Computed values

Si, Ge_Si–N_i center, charge 0, spin 1/2, about Cs symmetry, nucleus: Si with 4 Si at 2.37 to 2.46 Å, 3.31 Å from the atom with the most spin by DD-PBE0 on HSE06 geometries → spin-up minus spin-down electron count in the atom's Voronoi cell 0.051 electrons
amorphous phase of InGaZnO4 (270 K/ps quench), O atom (bonded to 3 In and 1 Zn; 3.33 Å from the defect) at an O vacancy holding one H (charge -1; as H on metal; the missing O was bonded to 2 In and 2 Ga; nearest metals Ga at 1.8 Å, Ga at 2.3 Å, In at 2.5 Å, Zn at 3.4 Å and In at 3.5 Å) by DFT (r2SCAN) (remark: not checked against measurements; a learned potential made the glass; the structure isn't a minimum in HSE06; it may ionize in a larger cell; metals trap two of the electrons, and in HSE06 such forms are almost never as stable as charge +1; includes a lasting rearrangement of the glass; without the cell's charged background, about 0.2 eV higher per unit of positive charge; with the core hole its sign may differ) → O 1s XPS binding energy shift (initial-state approximation) referenced to the mean of all O sites in the defect-free film 0.30 eV, O 1s BE shift (initial state only, same atom, defective minus pristine) 0.01 eV
single Mo adatom at a close-packed step on Mo(110) with Ti in every other edge site by RPBE (remark: the same calculation in r2SCAN+rVV10 missed its lab check on barriers; the adatom is metastable, as it's lower once it enters or rearranges the surface; the added element's arrangement is assumed) → activation energy for adatom hopping on the upper terrace 0.672 eV, diffusion barrier for hopping along the lower step edge 0.703 eV, E_hop for descent over the step (from the upper edge) 2.103 eV, Schwoebel barrier for hopping over the step edge (descent saddle less terrace saddle) 1.625 eV, step-down diffusion barrier via atomic exchange, relative to the upper-edge site 0.727 eV, step-edge (Ehrlich–Schwoebel) barrier for interlayer exchange, descent saddle minus terrace saddle 0.249 eV
gas-phase negative ion formation via e⁻ + AsO2Cl → AsOCl⁻ + O by ωB97M-V//ωB97X-D3(BJ) (remark: not checked against measurements) → thermochemical reaction threshold ΔE(0 K) 0.95 eV
SiHCl adsorbed on Ru(0001) by RPBE//rev-vdW-DF2 (remark: the same calculation in rev-vdW-DF2 missed its lab check; some starts fell apart, so it may be short-lived) → formation energy taking SiH4(g), HCl(g) and H2(g) as reference states -2.26 eV
Mg at the Rh/SiO2 coincidence phase boundary, (111) plane of Rh against the O-terminated (0001) plane of α-quartz SiO2, one solute atom per 0.81 nm², matched at 13:4 surface cells, rotated by 13.9°, SiO2 strained by -1.5% and -1.5% by DFT (r2SCAN) (remark: not checked against measurements; an idealized interface, with no sites tried inside the SiO2; a lower, rearranged form isn't counted; the host has moments that may be an artifact; the fracture surfaces are metastable; the bare oxygen-rich face may have a lower form) → free-surface segregation energy in rhodium, solute on the Rh fracture surface, referenced to a bulk substitutional site (negative if bound) -1.52 eV
the reaction Si2H6* + Br* → SiH3SiH2* + HBr* on Si-terminated Mo3Si(110) by optB88-vdW//rev-vdW-DF2 (remark: not checked against measurements; an adsorbate has partly split) → energy of reaction with all species adsorbed separately 0.66 eV
fluorinated α-Al2O3(0001) with 10.2 F/nm², reaction Al* + NH3(g) → Al(NH3)* at a top Al atom (originally bonded to 3 F and 3 O), in a rebuilt form of the surface, 1.37 nm² cell by RPBE//r2SCAN+rVV10 (remark: not checked against measurements; a state may be metastable; the starting site has a lower form; the surface has many rebuilt forms, and lower ones may exist) → ΔE of ligand uptake -1.60 eV
Co substituting for Si at the (112)[1-10] symmetric tilt grain boundary in C11b MoSi2, one solute atom per 0.82 nm² by DFT (r2SCAN) (remark: not checked against measurements) → change in ideal work of separation per segregant atom, Rice-Wang thermodynamic model, segregant at its most favourable site on either fracture surface (negative if embrittling) 0.37 eV, ΔW_sep (solute at its lowest-energy fracture-surface site) 0.07 J/m², free-surface segregation energy ΔE_seg^FS in MoSi2, relative to the solute on a substitutional bulk site, for the most stable site on either fracture surface (negative = segregation favored) -0.74 eV
dissociation of BCl(OH2)⁻ into B(OH2) and Cl⁻ in the gas phase by ωB97M-V//ωB97X-D3(BJ) (remark: not checked against measurements; the ion is at best metastable) → ΔE of dissociation at 0 K 1.93 eV
Y–Ce co-doped polar o-phase HfO2 (Pca2_1) with Y on 12.5% and Ce on 6.25% of cation sites, compensated by vacancies on 3.12% of O sites, stress-free, one quasi-random Hf26Y4Ce2O62 cell, single domain, axis 1 the long one and 3 along the polarization as counted from fluorite by r2SCAN+rVV10 (remark: not checked against measurements; the polar phase is strongly distorted) → e33 -0.51 C m⁻², e31 -0.20 C m⁻², e32 -0.74 C m⁻², e15 0.19 C m⁻², e24 0.54 C m⁻²
adsorbed N atom on amorphous HfO2 (6.7 OH/nm²), coverage 0.84 per nm² by r2SCAN+rVV10 (remark: one small patch, and a learned potential made the glass; a bond of the surface opens) → deformation energy of the substrate 1.85 eV, interaction energy between the distorted adsorbate and distorted surface -3.52 eV, nonlocal dispersion contribution to the adsorption energy -0.11 eV, adsorption-induced change in zero-point energy 0.10 eV, highest normal-mode wavenumber of the adsorbate in the harmonic approximation 1130 cm^-1
the reaction IrF5* → IrF4* + F* on Ir(111) by harmonic transition-state theory on r2SCAN+rVV10//rev-vdW-DF2 (remark: the same calculation in rev-vdW-DF2 missed its lab check on barriers; further bonds break past the saddle) → log10 k_fwd (s⁻¹) at 200 °C 7.7, log10 k_fwd (s⁻¹) at 300 °C 8.6, log10 k_fwd (s⁻¹) at 400 °C 9.3, log10 of the reverse rate constant in s⁻¹ at 300 °C, per site at unit coverages 6.3
silanol-terminated SiO2 (α-cristobalite, (101) face) with 4.9 single ≡Si–OH sites per nm², surface O atom (bonded to 2 Si, and to Hf of the adsorbate; 1.3 Å below the adsorbate-free surface's top heavy atom) beside intact adsorbed HfCl4, coverage 0.61 per nm² by r2SCAN on r2SCAN+rVV10 geometries → ground-state Bader charge of O -1.61 e, q_Bader(O) with the core hole (hole charge included) -0.92 e
gaseous SiI(NMe2)3, name: tris(dimethylamino)iodosilane by B2GP-PLYP-D3(BJ)//ωB97X-D3(BJ) (remark: not checked against measurements; the ion is at best metastable; a dipole-bound anion wouldn't show in this basis) → adiabatic electron affinity (AEA) -0.35 eV
Ga dangling bond with two As and one O back-bond near the Al2O3/cation-terminated In0.5Ga0.5As(001) interface, 0.5 Å into the In0.5Ga0.5As from interface 2, the lower cation-terminated (001) face of In0.5Ga0.5As against Al2O3, total charge 0, reaction: Ga-H → H in one of that atom's back bonds by DFT (r2SCAN) (remark: one path at one site in one model; the bonds that change differ from those named; only H's modes are counted; not checked against measurements) → zero-point energy contribution to the forward reaction barrier for hydrogen (¹H) -0.058 eV, ΔE_ZPE‡ (forward, D) -0.041 eV, ΔZPE of the reverse barrier with hydrogen -0.062 eV, ZPVE correction to the reverse reaction barrier with D -0.044 eV, ZPE(final state) − ZPE(initial state), H isotope 0.004 eV, zero-point energy correction to the reaction energy, with deuterium 0.003 eV
surface-bound Al(N(CH3)2)3Br on Al3Ta(110) with aluminum termination by optB88-vdW//rev-vdW-DF2 (remark: the same calculation in rev-vdW-DF2 missed its lab check) → energy of formation from Al(s), HBr(g), CH4(g), NH3(g) and H2(g) 0.20 eV
otherwise hydrogen-covered silicon (110) surface, reaction GeH3* + H* → GeH2* + H2(g) (elimination from an adsorbed fragment; the group's H leaves with the other site's H) at two bonded surface atoms (Ge-GeH3 and Ge-H), 1.25 nm² cell by HSE06-D3(BJ)//r2SCAN+rVV10 with a CCSD(T) cluster correction (remark: not checked against measurements; may be too high, as the path was followed without spin; the path's product lies well above the lowest) → barrier for the back reaction of the adsorbed products 0.29 eV
Si32C16O48H32 supercell representing OSG (SiCOH) with one CH2 bridge per three oxygen bridges, one Kr atom, at one cell's bottleneck, in a ring of 11 Si, 3 C and 8 O atoms, centred 0.95 Å from the nearest atom of the undisturbed glass, closest contact Kr to H 2.43 Å by transition-state theory on r2SCAN+rVV10 (remark: not checked against measurements; the glass is a bond-switching model; may hold only below about 10^5 Pa; uncertain by an order of magnitude or more; a real film may be far more permeable) → cell-specific log10 permeability (mol/(m s Pa), dilute gas, T = 25 °C) -41.6
the reactant complex of the gas-phase abstraction Ru(EtCp)(dmpd) + OH → Ru(CH3C(CH2)CHC(CH2)CH2)(EtCp) + H2O, doublet; dmpd: 2,4-dimethylpentadienyl by PBE0-D3(BJ)//ωB97X-D3(BJ) (remark: not checked against measurements) → enthalpy relative to the separated reactants at 298 K -100.9 kJ/mol
4H-SiC (P63mc), interstitial Au, net spin 0 μB at charge +1 and 1 μB at charge 0, in a metastable form at charge +1 by HISS (remark: one charge is never the lowest (negative U); such barriers missed their lab check, and real ones can be far lower) → Marcus barrier for electron capture in charge state +1 0.10 eV, classical hole capture barrier at charge 0 from the configuration coordinate diagram 2.25 eV, ΔEb for h⁺ capture (Marcus), initial charge state 0 0.72 eV
a-Si3N4 with 4.3 NH2/nm² and 4.3 NH/nm², reaction N-H* + Ru(tmm)(CO)3 → N-Ru(CO)3(tmm·H)* (Ru(tmm)(CO)3 = tricarbonyl(trimethylenemethane)ruthenium) at a full inhibitor layer of benzotriazole (bound by benzotriazole + NH2* → C6H4N3* + NH3; 3.4 per nm²), less one molecule per cell,, 1.16 nm² cell, gas at 10 Pa by transition-state theory on r2SCAN+rVV10 (remark: not checked against measurements; from a constrained structure, not a true saddle; its edge-sharing tetrahedra may be unusually reactive; one patch of a glass that a learned potential made; the slab has a lower form; the true top may be higher; with estimated vibrations) → log₁₀ of the Arrhenius prefactor for the surface reaction starting from the adsorbed state, in s⁻¹, at 250 °C 13.2, log10 of the forward rate constant from the adsorbed state (s⁻¹) at 250 °C -0.3
Ti5Si3 (P63/mcm, #193), Sn_Si, rich limits set by the pure elements or spontaneous vacancies, ignoring other compounds by PBEsol on r2SCAN geometries (remark: not checked against measurements) → solution energy of Sn under Ti-rich conditions, relative to bulk Sn -0.72 eV, solution energy of Sn under Si-rich conditions, relative to bulk Sn 1.52 eV
gas-phase negative ion formation via e⁻ + SnF4(CO) → SnF3(CO) + F⁻ by B2GP-PLYP-D3(BJ)//ωB97X-D3(BJ) (remark: not checked against measurements) → thermochemical reaction threshold ΔE(0 K) 1.28 eV
atomic F on the bare (-111) surface of monoclinic ZrO2, coverage 0.75 per nm² by r2SCAN+rVV10 → shortest bond from adsorbate F to surface Zr 2.06 angstrom
gaseous GeCl3(OtBu), name: (tert-butoxy)trichlorogermane by binary-encounter-Bethe (BEB) theory on Hartree-Fock orbitals with an ωB97M-V threshold (remark: not checked against measurements) → maximum total electron-impact ionization cross section 22.6 Å², electron energy at the peak of the ionisation cross section 76 eV
gaseous AlMe(NEtMe), name: (ethylmethylamido)(methyl)aluminium by binary-encounter-Bethe (BEB) theory on Hartree-Fock orbitals with an ωB97M-V threshold (remark: not checked against measurements) → maximum total electron-impact ionization cross section 16.7 Å², electron energy at the peak of the ionisation cross section 70 eV
AlSb, Te_Sb, with the pure elements as reservoirs by hybrid DFT (HSE06) (remark: not checked against measurements) → defect formation energy E^f for a mid-gap Fermi level 0.04 eV, energetically most favorable charge state, Fermi level halfway between VBM and CBM 1 e, ΔEf(q = +1) with the Fermi energy at the VBM -0.84 eV, ΔEf(q = -1) with the Fermi energy at the VBM 2.53 eV
gaseous RhCp(C2H4)(CO) by PBE0-D3(BJ) → minimum Rh-C distance from the central atom to a ligand 1.825 angstrom, longest Rh–C coordination distance at the Rh center 2.285 angstrom, partial charge on the central Rh from IAO population analysis 0.66 e, central-atom Rh charge from Bader charge analysis 0.49 e
sublimation of 1/2 mol of solid Nb2Cl10 to give 1 mol of gaseous NbCl5, molecular crystal, space group P21/c, 2 formula units per primitive cell by rev-vdW-DF2 (remark: this method missed its lab check on differences between like compounds; probably too high, as the crystal has no thermal expansion or disorder) → molar sublimation entropy Δ_subS_m(298 K, 1 bar) 185 J/(mol K)
Hf_Si defect 0.6 Å beneath the Co/Si-terminated (100) surface of CoSi by BEEF-vdW on rescaled rev-vdW-DF2 geometries (remark: the same calculation in rev-vdW-DF2 missed its lab check on pure metals) → impurity segregation energy, E(this site) − E(same site type 4.4 Å deep) -0.80 eV
gaseous MoF2Cl4, name: tetrachlorodifluoromolybdenum by r2SCAN-D4//ωB97X-D3(BJ) (remark: not checked against measurements) → vertical IP 10.76 eV, adiabatic ionisation potential (AIP) 10.23 eV, vertical first electron affinity 4.14 eV, adiabatic electron affinity (AEA) 4.47 eV, vertical photodetachment energy of the anion 4.50 eV